{"formula": "Ta(110) on KBr(110) (rock salt structure)", "xc": "r2SCAN+rVV10 with HSE06 band edges", "φBn [eV]": 1.71}
{"formula": "V(110) on Ti2N(111) (anti-rutile structure)", "xc": "r2SCAN+rVV10", "ideal work of separation (W_sep) [J m-2]": 3.94, "effective work of adhesion min(W_sep, 2γ_metal) [J m-2]": 3.94, "Young–Dupré contact angle [degrees]": 69.7, "film–substrate separation [Å]": 1.18}
{"formula": "gallium arsenide (111)A/SrIn2P2 (0001) interface, fit 2", "xc": "r2SCAN+rVV10 with HSE06 band edges", "VBO (GaAs relative to SrIn2P2) [eV]": -0.528, "CBO (GaAs relative to SrIn2P2) [eV]": -0.224}
{"formula": "scandium trialuminide (100)/strontium oxide (100) interface", "xc": "r2SCAN+rVV10", "closest atomic contact across the interface [Å]": 1.82, "interface dipole [eV]": 3.15}